DFT results

amorphous mixed oxide of indium, gallium and zinc in the atomic proportions 2:1:3, In atom (bonded to 5 O; 3.78 Å from the defect) at interstitial H (charge -1; as H on metal; nearest metals Ga at 1.6 Å, In at 2.1 Å, In at 2.9 Å, Zn at 3.4 Å and Ga at 3.7 Å) / LAK on r2SCAN geometries (remark: such values missed their lab check, which had only other elements; a learned potential made the glass; usually not the lowest form at this charge; includes a lasting rearrangement of the glass) / ¹¹⁵In quadrupolar coupling constant C_Q 82 MHz